Y-Pd-Zn compound YPd₄Zn₈ (#12), Mg-on-Zn substitution (12-fold site), 1 out of 16 by r²SCAN → density of states within about 0.4 eV of the Fermi level 0.420 states/eV per atom
Ta4InC2As (P-6m2), Si substituting for As, 1 in 4 by r2SCAN+SOC → density of states within about 0.4 eV of the Fermi level 0.363 states/eV per atom
Al₄Zr₂C₅ (aluminum zirconium carbide) (#166), Na-on-Zr substitution, 1 out of 6 by r²SCAN → density of states within about 0.4 eV of the Fermi level 0.341 states/eV per atom
TiTa₃Nb₂C₃ (titanium tantalum niobium carbide) (#156), neutral Ta-on-Nb antisite (site 1 of 2), 36-atom host supercell by r²SCAN → density of states within about 0.4 eV of the Fermi level 0.449 states/eV per atom
HfTa3Mn8 (P3m1), Co substituting for Mn (site 4 of 4), 12.5% Co by r2SCAN+rVV10 (remark: doubtful: the cells may be in different spin or electronic states, so their differences needn't come from the stated change) → density of states within about 0.4 eV of the Fermi level 0.761 states/eV per atom, spin polarisation near the Fermi level 20.86 %, net spin moment of the cell 11.88 μB
Pd₂Te₃ (palladium telluride) (#166), neutral Pd-on-Te antisite (3-fold site), 35-atom host supercell by mBEEF → density of states within about 0.4 eV of the Fermi level 0.529 states/eV per atom
Ba₄GeP (#123), Cl-on-P substitution, 1 out of 4 by AM05 → density of states within about 0.4 eV of the Fermi level 0.689 states/eV per atom
NbWMo₂Si₈ (niobium tungsten molybdenum silicide) (#139), neutral Si-on-Mo antisite, 24-atom host supercell by PBEsol → density of states within about 0.4 eV of the Fermi level 0.279 states/eV per atom
La₂ScRh₄Ge₃ (lanthanum scandium rhodium germanide) (#21), Bi-on-Ge substitution (8-fold site), 1 out of 9 by PBEsol → density of states within about 0.4 eV of the Fermi level 0.588 states/eV per atom
Mg-Ru-Ir-Sn compound MgRuIrSn (#216), neutral Ru vacancy, 32-atom host supercell by MS1 → density of states within about 0.4 eV of the Fermi level 0.440 states/eV per atom
Ta₃TiC₂Sn₂ (#156) by PBEsol → density of states within about 0.4 eV of the Fermi level 0.487 states/eV per atom
Ru-Rh-Co compound Ru₃Rh₂Co₅ (#156), Ga-on-Co substitution (site 5 of 5), 20% Ga substitution by PBEsol (remark: doubtful) → density of states within about 0.4 eV of the Fermi level 1.171 states/eV per atom, net spin moment of the cell 5.073 μB